{"compound": "zincite (zinc(II) oxide)", "system": "vacancy-H pair (V_Zn–H_i), charge +1, spin 1, about Cs symmetry, nucleus: Zn with 4 O at 1.94 to 2.02 Å, 2.02 Å from the atom with the most spin, mean of 2 alike", "method": "PBEsol on HSE06 geometries", "remark": "the isotropic part lacks core polarization", "⁶⁷Zn isotropic hyperfine interaction A_iso [MHz]": -6.94, "⁶⁷Zn anisotropic hyperfine constant b (A∥ = a + 2b) [MHz]": 0.95}